First-principles data

## amorphous Al2O3 with 7.2 F per nm², reaction HfCl4 → HfCl3* + Cl*, 1.11 nm² cell
r²SCAN+rVV10 results
remark: one patch of a glass that a learned potential made; the slab has a lower form
length of the Hf-F bond created by the reaction, measured in the product: 2.22 Å
length of the Cl-Al bond created by the reaction, measured in the product: 2.26 Å

## hydroxylated monoclinic HfO₂(1̄11) slab with surface densities of 2.3 terminal OH, 2.3 bridging OH and 2.3 H₂O per nm², etch step *Hf + *OH + HF(g) + H2O(g) → *Hf-F + H2O(g) + H2O(g) (HF turning OH into H2O, with H2O as the proton's relay), periodic surface cell, 1.31 nm² in area
r²SCAN+rVV10 results
equilibrium length of the newly formed Hf-F bond in the optimized product structure: 2.01 Å